| formula | space group | case | method | result | experiment |
|---|---|---|---|---|---|
| Al4Na11KF24 | P1, triclinic | - | DFT (r2SCAN) | shear modulus 30 GPa; Young's modulus 77 GPa | - |
| β-germanium disulfide | - | - | r²SCAN+rVV10 | density 2.93 g/cm³; energy above competing phases 8 meV/atom; cohesive energy 3.80 eV/atom | density = 2.935 g/cm³ (α (high-temperature form)); GeS2 (phase not stated): cohesive energy = 3.63 eV per atom (heats of formation) |
| Sn2Ga3InBe2As8 | P-4, tetragonal | - | DFT (r2SCAN) | density 5.28 g/cm³ | - |
| MgAl3GeN5 | Pmn21 | - | DFT (r2SCAN) | calculated least direct gap 4.15 eV | - |
| Ga9Rh2Sc | I4/m, tetragonal | (110) facet | DFT (r2SCAN) | surface energy 0.83 J/m2 | - |
| ScHf2ZrC4 | R-3m | - | DFT (r2SCAN) | shear modulus 151 GPa; Young's modulus 368 GPa | - |
| W3Ta | Fm-3m, cubic | - | r²SCAN, from the Fermi surface | mean plasma frequency 7.03 eV | - |
| alpha-aluminum arsenate | - | - | DFT (r2SCAN) | lattice thermal conductivity in its best direction at 300 K by the Boltzmann equation in r2SCAN 7.34 W/(m K) | - |
| VNb3Al8Li4N16 | P2_1, monoclinic | (10-1) facet | DFT (r2SCAN) | surface energy 1.71 J/m2 | - |
| OsRu2Re3B9 | P6_3mc, hexagonal | - | DFT (r2SCAN) | shear modulus 241 GPa; Young's modulus 586 GPa | - |
| Al3ScO6 | Cm, monoclinic | - | DFT (r2SCAN) | electronic permittivity by r2SCAN 3.28 | - |
| Ga7Ni2Co | I4/mmm, tetragonal | (112) facet, spin-unpolarized | DFT (r2SCAN) | work function 4.39 eV | - |